DFT-HSE06 gives Hf3Ni2Ru4Sc3 [I4/mmm] a volume per atom of 16.3 Å³ per atom.
DFT-r2SCAN gives Ag3ClF5K [Pm] a mean Cl–neighbor distance (2 nearest neighbors) of 2.450 Å and a mean F–neighbor distance (2 nearest neighbors) of 2.222 Å.
PET-MAD-S 1.6 (machine-learned potential) gives FrI2K(10-10) [R-3m] (9.0 Å thin film) a γ_surf of 0.19 J/m2.
DFT-HSE06 gives Cl6InKTiTl [R3] a magnetic moment per atom of 0.10 μB/atom.